First-principles data

Within DFT-HSE06, B_Si–V_C in 4H-silicon carbide [P63mc, #186] (in its lowest form at each charge) (remark: not checked against measurements) is found to have a lowest principal value of the elastic dipole (positive if it expands the crystal) (charge 0) of -22.2 eV, a middle principal value of the elastic dipole (positive if it expands the crystal) (charge 0) of -6.6 eV and a highest principal value of the elastic dipole (positive if it expands the crystal) (charge 0) of 0.1 eV.